Computed values

We ran r²SCAN on orthorhombic Y3RuSi2 in Pnma and found that its mean atomic volume is 22.6 Å³/atom.
We ran r2SCAN+U on monoclinic Sr2FeF6 in P21/c and found that its Curie–Weiss temperature is -0.10 K.